Simulation summary

Formula; Case; Method; Remark; Energy barrier for the surface reaction from the adsorbed initial state [eV]; Transition-state energy relative to the gas-phase reactant [eV]
reaction IrCp(CO)2* → Ir(cyclo[CCHCHCHCH])(CO)2* + H* on Ir(111) precovered with 7.4 O per nm²; 1.61 nm² surface supercell; optB88-vdW//rev-vdW-DF2; "the same calculation in rev-vdW-DF2 missed its lab check on clean surfaces' barriers; the barrier may be far too high, as the path may not begin at the reactant's lowest pose"; 1.72; -0.57